Relaxed structures from a DFT study of interstitial O near the interface of amorphous HfO2 on amorphous InGa3Zn2O8

They can include metastable forms and reference structures, such as a clean host or a free molecule. Learned potentials proposed many of the starting structures, and made any amorphous part.

A periodic cell (Ga30Hf40In10O161Zn20, charge -1, net moment 1 μB), relaxed in r2SCAN:
261
Lattice="11 0 0 0 11 0 0 0 25.96" pbc="T T T"
Ga 0.889 4.841 0.234
O 0.6 1.3 0.377
O 0.841 7.819 0.581
Ga 1.862 9.323 0.561
O 4.545 5.647 0.694
O 4.258 10.969 0.654
O 10.262 5.746 0.92
Zn 4.704 1.872 0.972
O 3.506 8.443 1.005
In 9.708 2.43 1.084
O 7.792 9.934 1.23
Zn 7.242 0.799 1.731
O 7.228 6.027 1.699
Zn 7.107 8.102 1.748
O 1.794 5.499 1.786
In 9.811 9.937 1.881
O 1.004 10.329 1.905
Zn 5.602 4.608 2.031
Ga 1.377 1.289 2.139
O 6.138 2.654 2.11
Ga 4.476 9.744 2.132
O 3.119 2.017 2.169
Ga 0.423 6.854 2.213
O 9.597 7.803 2.184
O 0.488 3.017 2.348
Ga 8.918 5.609 2.402
O 8.845 3.763 2.511
O 9.211 0.929 2.567
Zn 2.605 3.823 2.708
In 3.362 6.805 2.786
O 5.214 7.967 2.927
O 5.799 10.97 2.929
O 1.585 7.933 3.16
O 4.192 4.88 3.415
Zn 7.468 2.935 3.513
O 3.293 10.219 3.466
O 10.47 5.804 3.6
O 7.649 8.875 3.651
Zn 4.125 0.995 3.753
Ga 1.453 9.732 3.8
Ga 0.079 4.035 3.867
O 10.406 9.727 4.026
O 1.108 0.809 4.059
O 7.926 6.282 4.284
Ga 6.315 7.503 4.377
In 9.456 7.857 4.403
Ga 6.721 10.399 4.452
In 9.991 0.82 4.634
O 1.792 4.056 4.566
O 2.986 6.614 4.987
O 3.657 2.2 5.128
O 10.124 2.996 5.067
O 6.681 3.506 5.082
O 7.974 0.608 5.166
Ga 3.362 4.843 5.235
Ga 7.161 5.148 5.607
O 5.705 6.279 5.631
O 6.624 8.884 5.622
O 1.593 9.315 5.64
O 5.518 0.308 5.682
In 1.909 1.451 5.953
Zn 5.154 2.795 6.13
Ga 2.621 7.91 6.168
O 9.74 7.962 6.448
O 10.883 0.456 6.629
O 4.257 8.604 6.658
Zn 0.009 9.422 6.747
Ga 10.492 3.502 6.812
Ga 7.111 0.632 6.87
O 4.104 4.381 6.868
Ga 4.566 10.342 6.927
O 10.566 5.283 7.171
Zn 5.609 7.355 7.235
O 1.179 2.885 7.273
O 7.971 5.173 7.256
O 2.988 0.195 7.388
O 6.39 2.22 7.529
Ga 9.136 6.634 7.591
O 9.332 2.496 7.822
O 1.884 7.453 7.801
O 8.447 10.726 7.874
O 7.377 7.6 8.214
O 5.976 10.521 8.161
Ga 9.94 0.763 8.261
Zn 0.891 5.865 8.344
In 7.711 3.545 8.655
Ga 4.226 4.649 8.746
O 0.403 9.855 8.702
O 4.532 6.628 8.817
Ga 7.488 9.382 8.813
Ga 2.207 10.389 8.862
Zn 1.763 2.668 9.019
Zn 5.434 1.539 9.12
O 3.784 2.856 9.187
O 10.17 6.887 9.23
Ga 2.855 7.399 9.409
O 6.032 4.592 9.539
O 2.364 5.456 9.615
O 3.471 9.21 9.553
O 1.939 0.8 9.983
Ga 10.739 8.689 10.018
O 9.898 1.005 10.141
O 7.134 2.027 10.101
In 6.312 6.645 10.059
O 8.951 9.282 10.159
O 6.384 8.912 10.38
O 8.841 4.153 10.491
O 1.356 7.849 10.615
O 4.811 0.628 10.668
Ga 9.512 5.875 10.702
O 1.114 3.156 10.762
Ga 4.791 9.829 10.764
Ga 8.261 0.906 11.028
Zn 0.503 0.447 11.176
In 3.348 1.993 11.183
O 8.075 6.85 11.166
Ga 1.842 4.817 11.405
Zn 7.213 3.47 11.544
O 3.538 4.022 11.706
O 10.963 5.346 11.691
Ga 7.907 8.79 11.664
O 5.113 6.696 11.803
O 0.107 9.62 11.878
In 10.257 3.118 11.987
O 7.628 10.661 12.221
O 8.331 2.076 12.522
Ga 4.751 5.083 12.483
Ga 1.146 8.056 12.498
O 4.501 9.33 12.463
O 2.108 6.345 12.822
O 2.88 0.969 12.935
O 0.027 1.309 12.875
O 6.217 4.107 12.974
Zn 5.701 7.99 13.212
O 1.317 3.766 13.334
O 10.588 7.429 13.412
O 7.589 8.236 13.369
Zn 10.382 10.402 13.48
Zn 3.449 10.23 13.684
O 9.722 4.175 13.795
Hf 0.237 5.53 13.857
Hf 7.425 0.801 14.089
Hf 1.629 2.006 14.085
O 2.112 8.63 14.078
O 4.295 5.271 14.332
Zn 8.939 7.503 14.534
O 5.756 2.016 14.711
Hf 3.168 6.928 14.708
O 8.917 10.662 14.739
Hf 5.681 4.006 15.039
O 4.918 7.937 14.983
O 0.483 10.695 15.086
O 8.512 2.124 15.339
O 6.115 10.606 15.285
O 1.652 5.676 15.354
O 3.111 2.514 15.494
O 7.284 5.048 15.574
O 10.057 5.95 15.602
O 3.274 10.619 15.56
O 0.511 2.099 15.776
Hf 9.096 4.1 15.778
Hf 9.967 0.827 16.108
Hf 4.625 0.989 16.127
O 7.957 7.894 16.15
Hf 1.565 9.435 16.18
Hf 6.165 8.855 16.437
O 2.709 7.658 16.612
O 10.992 8.088 16.724
O 5.399 3.919 17.035
O 10.95 4.08 17.013
Hf 0.671 6.178 17.07
Hf 1.855 2.972 17.159
O 10.104 10.37 17.521
O 5.967 1.192 17.629
O 5.478 7.171 17.557
O 8.431 4.253 17.698
Hf 6.837 5.608 17.801
Hf 9.134 8.479 17.755
O 3.505 1.846 17.892
O 9.539 1.814 17.891
O 4.938 9.701 17.934
O 7.483 9.671 17.924
O 2.153 10.072 17.921
O 2.173 4.816 18.003
Hf 3.684 8.067 18.448
O 1.057 1.777 18.583
O 8.234 6.823 18.671
Hf 5.29 2.825 18.818
Hf 10.055 3.628 18.88
O 10.745 5.74 18.886
O 1.657 7.501 18.995
Hf 6.411 10.92 19.238
Hf 10.086 0.411 19.27
Hf 2.678 0.485 19.335
O 6.06 4.762 19.415
O 10.138 8.41 19.549
O 3.832 6.431 19.675
O 6.926 2.084 19.818
Hf 1.785 5.613 19.922
O 4.633 0.916 20.003
O 3.269 9.396 20.112
O 8.368 10.795 20.118
O 8.841 4.5 20.234
O 0.791 10.767 20.178
O 0.723 3.896 20.313
O 4.182 3.421 20.433
Hf 9.467 6.468 20.437
O 9.85 2.076 20.486
Hf 0.971 8.751 20.526
O 6.152 9.732 20.952
O 2.361 1.6 21.147
Hf 4.746 5.298 21.183
Hf 7.651 3.226 21.312
O 0.415 6.762 21.259
O 8.066 7.663 21.301
Hf 0.559 2.307 21.546
O 2.659 5.564 21.749
Hf 8.134 9.603 21.797
Hf 4.374 9.017 21.888
O 10.284 9.483 21.903
Hf 4.211 1.994 22.015
O 6.649 4.872 21.974
O 5.311 7.16 21.998
O 2.287 8.411 22.166
O 9.143 5.672 22.436
O 6.234 2.12 22.514
O 4.226 10.941 22.528
O 4.254 3.959 22.898
Hf 7.252 6.647 22.935
O 8.694 2.821 23.001
O 0.472 3.482 23.136
Hf 1.629 6.723 23.089
O 0.442 0.929 23.233
O 7.249 8.675 23.482
O 8.702 10.744 23.483
Hf 10.701 10.128 23.735
Hf 9.637 4.42 23.936
O 0.26 8.149 23.877
O 3.161 1.699 24.029
O 4.292 8.886 24.041
Hf 7.092 2.198 24.426
O 3.119 6.349 24.412
O 0.327 5.763 24.526
O 5.813 5.976 24.45
Hf 3.918 10.835 24.564
O 6.087 0.284 24.681
Hf 1.252 2.177 24.675
O 8.537 6.492 24.702
Hf 4.14 4.468 24.797
O 1.925 10.245 24.938
O 8.015 3.917 25.136
Hf 7.53 9.951 25.101
O 5.402 2.966 25.384
Hf 4.621 7.426 25.43
Hf 10.227 7.375 25.415
O 10.683 3.474 25.526
O 2.334 3.81 25.502
O 9.689 9.414 25.505
Zn 7.185 5.513 25.809
O 8.186 1.268 25.919
O 6.296 8.392 25.937

A periodic cell (Ga30Hf40In10O161Zn20, charge -2), relaxed in r2SCAN:
261
Lattice="11 0 0 0 11 0 0 0 25.96" pbc="T T T"
O 6.291 8.342 0.002
Ga 0.825 4.827 0.186
O 0.583 1.296 0.339
O 4.387 5.809 0.642
Ga 1.78 9.302 0.552
O 4.334 10.989 0.632
O 0.579 7.927 0.73
O 10.226 5.794 0.95
O 3.452 8.48 0.881
Zn 4.777 1.902 1
In 9.68 2.407 1.074
O 7.623 9.964 1.314
Zn 7.221 0.809 1.745
O 1.793 5.431 1.689
O 7.084 5.746 1.777
Zn 7.011 7.921 1.817
In 9.692 9.825 1.825
O 0.902 10.311 1.888
Ga 1.361 1.231 2.103
O 3.11 1.987 2.115
Ga 4.466 9.743 2.075
O 6.289 2.479 2.176
O 0.531 2.958 2.345
Ga 0.515 6.73 2.252
O 8.985 7.76 2.252
O 9.261 0.878 2.52
Ga 8.871 5.621 2.494
In 3.487 6.679 2.483
O 8.939 3.723 2.59
Zn 2.564 3.77 2.69
Zn 5.923 4.36 2.674
O 5.189 8.039 2.876
O 1.724 7.849 3.057
O 5.696 10.986 3.052
O 3.202 10.222 3.313
O 4.164 4.791 3.374
O 10.571 5.796 3.556
Zn 4.016 0.983 3.666
Ga 1.441 9.619 3.692
Zn 7.808 2.665 3.755
Ga 0.058 4.012 3.825
O 10.241 9.616 3.935
O 1.135 0.712 4.053
O 8.139 6.104 4.227
In 9.075 7.939 4.493
In 10.079 0.725 4.564
O 1.786 4.114 4.552
O 7.157 8.923 4.561
Ga 6.681 10.673 4.556
O 6.474 3.693 4.727
Ga 5.511 7.968 4.746
O 3.267 6.701 4.871
O 8.008 0.986 5.005
O 10.149 2.933 5.023
O 3.671 2.02 5.179
Ga 3.333 4.907 5.19
Ga 7.178 5.202 5.46
O 1.467 9.182 5.511
O 5.869 6.46 5.715
O 4.345 8.907 5.852
In 1.976 1.131 6
Ga 2.733 7.992 6.032
O 5.84 0.312 6.056
Zn 5.119 2.846 6.079
O 9.697 7.87 6.493
O 10.793 0.256 6.568
Ga 10.532 3.349 6.781
O 4.085 4.437 6.831
Zn 0.027 9.257 6.771
Ga 7.408 1.039 6.891
O 8.113 5.007 7.026
Ga 4.89 10.176 7.21
O 1.133 2.564 7.287
O 10.685 5.099 7.281
O 3.029 10.844 7.279
O 6.333 8.984 7.441
O 6.414 2.478 7.464
Zn 5.91 7.149 7.478
O 9.214 2.31 7.622
Ga 9.26 6.444 7.6
O 2.142 7.447 7.715
O 8.31 10.784 7.939
Ga 9.964 0.632 8.236
Zn 1.045 5.9 8.29
O 7.712 7.132 8.528
In 7.801 3.641 8.612
Ga 7.623 9.122 8.741
O 0.495 9.811 8.678
Ga 4.259 4.671 8.756
O 4.658 6.586 8.875
Ga 2.324 10.315 8.874
O 5.317 10.915 8.855
Zn 1.825 2.589 9.019
O 3.804 2.905 9.204
O 10.393 6.835 9.205
Zn 5.451 1.754 9.258
Ga 2.982 7.4 9.454
O 2.459 5.476 9.618
O 3.553 9.161 9.615
O 6.089 4.546 9.652
O 2.101 0.756 9.988
O 7.295 2.046 9.952
Ga 10.854 8.651 10.005
O 10.005 0.982 10.069
O 9.076 9.196 10.07
In 6.423 6.59 10.252
O 8.927 4.192 10.403
O 6.53 8.88 10.368
O 1.442 7.83 10.642
Ga 5.027 10.127 10.595
O 1.129 3.14 10.724
Ga 9.616 5.904 10.653
Ga 8.351 0.935 10.95
Zn 0.611 0.454 11.16
O 5.144 0.958 11.211
In 3.405 1.994 11.293
O 8.232 6.83 11.327
Zn 7.104 3.437 11.42
Ga 1.853 4.789 11.372
Ga 8.023 8.788 11.635
O 0.027 5.344 11.693
O 3.527 4.032 11.755
O 5.088 6.717 11.856
O 0.159 9.624 11.875
In 10.231 3.167 11.96
O 7.888 10.651 12.165
O 4.627 9.483 12.3
O 8.26 2.127 12.449
Ga 4.728 5.103 12.532
Ga 1.177 8.065 12.51
O 10.894 1.315 12.786
O 2.666 0.875 12.896
O 6.25 4.159 12.928
O 2.148 6.336 12.87
Zn 5.702 8.136 13.142
O 1.269 3.706 13.331
O 10.628 7.424 13.425
O 7.598 8.308 13.363
Zn 10.286 10.44 13.395
Zn 3.511 10.234 13.567
O 9.704 4.215 13.783
Hf 0.273 5.521 13.857
Hf 7.376 0.834 14.003
Hf 1.461 1.913 14.086
O 2.151 8.649 14.062
O 4.338 5.255 14.397
Zn 8.913 7.462 14.485
O 5.673 2.036 14.651
Hf 3.191 6.922 14.712
O 8.879 10.71 14.703
O 4.921 7.974 14.927
Hf 5.807 4.028 14.991
O 0.502 10.849 15.042
O 8.384 2.156 15.298
O 6.108 10.639 15.253
O 1.67 5.66 15.381
O 2.93 2.389 15.487
O 3.324 10.576 15.487
O 7.369 5.088 15.563
O 10.083 5.961 15.604
O 0.252 2.275 15.711
Hf 9.171 4.077 15.782
Hf 9.871 0.861 16.084
Hf 4.577 1.018 16.076
O 7.942 7.915 16.12
Hf 1.575 9.498 16.096
Hf 6.151 8.88 16.395
O 2.687 7.689 16.594
O 10.99 8.147 16.679
O 5.424 3.92 16.977
Hf 1.779 3.013 17.124
O 10.948 4.15 17.072
Hf 0.676 6.245 17.066
O 5.454 7.177 17.506
O 10.068 10.403 17.484
O 5.904 1.196 17.6
O 8.428 4.278 17.688
Hf 9.115 8.506 17.713
Hf 6.833 5.625 17.767
O 2.14 10.148 17.841
O 9.459 1.845 17.874
O 3.462 1.922 17.885
O 4.932 9.689 17.938
O 7.468 9.704 17.892
O 2.175 4.834 18.011
Hf 3.668 8.078 18.419
O 0.993 1.797 18.518
O 8.212 6.854 18.649
Hf 5.248 2.851 18.778
Hf 10.016 3.655 18.886
O 10.723 5.786 18.889
O 1.626 7.527 18.962
Hf 10.025 0.426 19.238
Hf 6.364 10.934 19.211
Hf 2.635 0.524 19.294
O 6.034 4.781 19.378
O 10.102 8.454 19.525
O 3.81 6.473 19.675
O 6.881 2.097 19.779
Hf 1.742 5.632 19.902
O 4.586 0.927 19.971
O 3.201 9.425 20.077
O 0.742 10.796 20.14
O 8.322 10.809 20.117
O 8.807 4.532 20.241
O 0.684 3.913 20.305
O 4.176 3.444 20.43
Hf 9.425 6.506 20.424
O 9.812 2.09 20.459
Hf 0.938 8.782 20.5
O 6.106 9.751 20.945
O 2.315 1.639 21.109
Hf 4.698 5.327 21.184
O 0.369 6.801 21.242
Hf 7.58 3.249 21.278
O 8.015 7.683 21.297
Hf 0.508 2.316 21.532
O 2.608 5.583 21.726
Hf 8.078 9.618 21.801
Hf 4.321 9.05 21.86
O 10.245 9.49 21.91
Hf 4.163 2.021 22.003
O 6.604 4.895 21.957
O 5.265 7.183 22.016
O 2.231 8.441 22.149
O 9.108 5.714 22.447
O 6.185 2.138 22.484
O 4.164 10.97 22.503
O 4.201 3.981 22.908
O 8.642 2.836 22.954
Hf 7.215 6.653 22.95
O 0.411 3.486 23.125
Hf 1.571 6.752 23.067
O 0.4 0.924 23.209
O 7.233 8.666 23.508
O 8.649 10.744 23.486
Hf 10.63 10.141 23.738
Hf 9.571 4.413 23.921
O 0.221 8.172 23.932
O 3.118 1.705 24.009
O 4.266 8.938 23.987
O 3.077 6.382 24.331
Hf 7.064 2.174 24.4
O 0.267 5.778 24.518
O 5.778 5.94 24.451
O 6.046 0.289 24.625
Hf 1.22 2.18 24.649
Hf 3.882 10.854 24.558
O 8.452 6.416 24.741
Hf 4.104 4.497 24.816
O 1.892 10.249 24.948
O 7.988 3.866 25.132
Hf 7.459 9.955 25.156
Hf 4.604 7.452 25.349
O 5.383 2.989 25.389
O 2.283 3.821 25.446
Hf 10.123 7.34 25.409
O 10.628 3.476 25.52
O 9.566 9.392 25.525
O 8.184 1.218 25.852
Zn 7.068 5.39 25.876

A periodic cell (Ga30Hf40In10O161Zn20, charge -2), relaxed in r2SCAN:
261
Lattice="11 0 0 0 11 0 0 0 25.96" pbc="T T T"
Ga 0.903 4.857 0.226
O 0.627 1.301 0.355
O 4.251 0.002 0.649
O 0.876 7.822 0.574
Ga 1.874 9.338 0.551
O 4.567 5.654 0.665
O 10.278 5.751 0.901
Zn 4.719 1.896 0.986
O 3.52 8.494 0.979
In 9.728 2.444 1.078
O 7.808 9.973 1.209
Zn 7.258 0.825 1.727
O 7.229 6.034 1.686
O 1.817 5.517 1.764
Zn 7.119 8.135 1.796
In 9.814 9.953 1.877
O 1.026 10.341 1.901
Zn 5.62 4.654 2.043
Ga 1.401 1.292 2.133
O 6.173 2.691 2.087
O 9.621 7.818 2.141
Ga 4.466 9.778 2.15
O 3.13 2.041 2.168
Ga 0.445 6.863 2.208
O 0.497 3.009 2.326
Ga 8.905 5.653 2.444
O 8.905 3.793 2.524
O 9.221 0.951 2.564
Zn 2.585 3.845 2.696
O 5.804 0.013 2.907
In 3.37 6.81 2.866
O 5.173 8.011 2.915
O 1.614 7.948 3.158
O 4.191 4.883 3.404
Zn 7.489 2.997 3.497
O 3.306 10.274 3.507
O 10.501 5.835 3.575
O 7.611 8.854 3.68
Zn 4.15 1.069 3.8
Ga 0.021 4.037 3.826
Ga 1.462 9.745 3.807
O 10.403 9.739 3.999
O 1.121 0.816 4.062
O 7.992 6.252 4.252
Ga 6.252 7.723 4.449
In 9.425 7.882 4.38
Ga 6.714 10.438 4.438
O 1.725 4.133 4.514
In 10.006 0.825 4.632
O 10.094 2.994 5.047
O 3.03 6.577 5.048
O 3.593 2.398 5.074
O 6.678 3.557 5.052
O 8.001 0.571 5.188
Ga 3.335 4.746 5.231
O 5.475 0.586 5.636
Ga 7.162 5.202 5.577
O 5.779 6.406 5.628
O 6.061 9.161 5.631
O 1.535 9.263 5.626
In 1.943 1.449 5.961
Zn 5.19 2.754 6.099
Ga 2.527 7.851 6.212
O 9.655 8.005 6.441
O 10.895 0.476 6.624
Ga 4.684 10.225 6.688
Ga 10.486 3.508 6.783
O 4.19 4.412 6.848
Zn 10.973 9.424 6.752
Ga 7.126 0.674 6.866
O 3.995 8.583 7.022
O 10.512 5.292 7.126
O 1.195 2.932 7.229
O 3.065 0.175 7.284
O 7.918 5.188 7.264
Zn 5.478 7.378 7.254
O 6.437 2.265 7.54
Ga 9.079 6.647 7.569
O 1.72 7.419 7.818
O 9.371 2.516 7.859
O 8.455 10.762 7.896
O 5.976 10.552 8.076
O 7.307 7.634 8.184
Ga 9.971 0.767 8.277
Zn 0.788 5.817 8.377
In 7.72 3.557 8.679
Ga 4.258 4.637 8.72
O 0.402 9.892 8.685
Ga 7.445 9.409 8.781
Ga 2.261 10.409 8.765
O 4.462 6.592 8.868
Zn 1.734 2.709 8.993
Zn 5.449 1.473 9.058
O 3.778 2.863 9.139
O 10.083 6.882 9.211
Ga 2.764 7.393 9.378
O 6.032 4.596 9.562
O 2.27 5.452 9.608
O 3.354 9.194 9.663
O 1.946 0.825 9.899
In 6.284 6.659 10.038
Ga 10.705 8.72 9.985
O 7.121 2.013 10.111
O 8.915 9.304 10.149
O 9.918 1.017 10.167
O 6.34 8.921 10.358
O 8.787 4.153 10.539
O 4.794 0.606 10.616
O 1.247 7.814 10.602
O 1.077 3.159 10.744
Ga 9.462 5.883 10.701
Ga 4.739 9.812 10.771
Ga 8.26 0.886 11.002
In 3.371 2.02 11.101
Zn 0.564 0.485 11.17
O 8.036 6.872 11.168
Ga 1.801 4.839 11.383
Zn 7.178 3.432 11.595
Ga 7.862 8.802 11.649
O 3.492 4.04 11.68
O 10.919 5.357 11.674
O 5.163 6.641 11.835
O 0.106 9.666 11.86
In 10.259 3.095 11.985
O 7.576 10.667 12.198
O 8.358 2.039 12.522
Ga 4.765 5.024 12.481
Ga 1.103 8.082 12.473
O 4.494 9.333 12.486
O 2.058 6.375 12.792
O 2.935 1.05 12.882
O 0.115 1.325 12.919
O 6.048 3.845 13.037
Zn 5.684 7.964 13.209
O 1.26 3.81 13.311
O 10.558 7.457 13.403
O 7.565 8.26 13.368
Zn 10.364 10.464 13.442
Zn 3.386 10.273 13.628
O 9.631 4.203 13.737
Hf 0.166 5.539 13.824
Hf 7.411 0.821 14.056
Hf 1.765 2.106 14.084
O 2.092 8.655 14.052
O 4.231 5.279 14.284
Zn 8.965 7.614 14.515
Hf 3.114 6.92 14.652
O 8.868 10.685 14.705
O 5.723 1.859 14.877
O 4.896 7.878 14.974
Hf 5.321 3.815 15.137
O 0.307 10.517 15.134
O 6.154 10.465 15.239
O 8.537 2.124 15.316
O 1.596 5.7 15.3
O 3.184 2.864 15.45
O 3.067 10.807 15.453
O 7.045 4.916 15.573
O 9.994 5.919 15.583
Hf 8.893 4.14 15.676
O 0.684 1.936 15.784
Hf 9.975 0.824 16.079
O 8.001 7.861 16.153
Hf 1.539 9.405 16.162
Hf 4.744 0.606 16.269
Hf 6.174 8.735 16.376
O 2.676 7.641 16.581
O 10.953 8.059 16.767
O 10.963 4.017 16.95
Hf 0.605 6.128 17.015
O 5.305 3.949 17.147
Hf 1.898 2.967 17.152
O 4.766 9.783 17.509
O 9.978 10.376 17.533
O 5.47 7.187 17.607
O 6.071 1.169 17.701
O 8.425 4.275 17.654
O 3.532 1.768 17.846
Hf 6.786 5.556 17.808
Hf 9.091 8.469 17.8
O 9.576 1.825 17.868
O 2.129 10.049 17.913
O 2.151 4.828 17.968
O 7.363 9.581 18.012
Hf 3.649 8.083 18.407
O 1.084 1.742 18.601
O 8.201 6.793 18.685
Hf 5.296 2.784 18.848
Hf 10.068 3.631 18.822
O 10.742 5.739 18.858
O 1.675 7.537 19.031
Hf 10.184 0.448 19.242
Hf 2.716 0.46 19.328
Hf 6.561 10.996 19.339
O 6.096 4.72 19.46
O 3.828 6.401 19.628
O 10.117 8.384 19.573
O 6.984 2.088 19.859
Hf 1.795 5.63 19.894
O 4.688 0.919 19.996
O 3.46 9.415 20.035
O 8.473 10.81 20.142
O 8.854 4.48 20.193
O 0.846 10.728 20.177
O 0.749 3.902 20.269
O 4.177 3.413 20.432
Hf 9.454 6.439 20.424
O 9.898 2.083 20.47
Hf 0.917 8.729 20.551
O 6.233 9.779 20.996
O 2.39 1.586 21.129
Hf 4.742 5.304 21.17
Hf 7.671 3.272 21.336
O 0.404 6.738 21.266
O 8.101 7.666 21.318
Hf 0.596 2.336 21.526
O 2.667 5.572 21.727
Hf 8.202 9.603 21.828
Hf 4.424 9.032 21.873
O 10.335 9.471 21.931
Hf 4.222 2.007 22.035
O 6.639 4.886 21.989
O 5.332 7.174 21.961
O 2.326 8.412 22.101
O 9.121 5.626 22.406
O 6.242 2.139 22.517
O 4.249 10.951 22.524
O 4.255 3.976 22.894
Hf 7.262 6.654 22.936
O 8.706 2.828 23.011
O 0.489 3.503 23.116
Hf 1.657 6.733 23.083
O 0.467 0.946 23.215
O 7.28 8.683 23.488
O 8.753 10.745 23.497
Hf 10.764 10.14 23.767
Hf 9.649 4.438 23.943
O 0.313 8.16 23.89
O 3.177 1.702 24.015
O 4.317 8.895 24.032
Hf 7.1 2.219 24.433
O 5.834 6.006 24.436
O 3.143 6.373 24.399
O 0.345 5.772 24.506
Hf 3.938 10.838 24.563
O 6.106 0.292 24.68
Hf 1.268 2.194 24.661
O 8.577 6.495 24.673
Hf 4.158 4.494 24.8
O 1.925 10.25 24.913
O 8.021 3.941 25.133
Hf 7.556 9.967 25.108
O 5.407 2.977 25.374
Hf 10.253 7.381 25.429
O 10.702 3.478 25.512
O 2.349 3.828 25.482
Hf 4.641 7.451 25.455
O 9.73 9.425 25.511
Zn 7.207 5.549 25.802
O 8.21 1.298 25.907
O 6.329 8.395 25.946
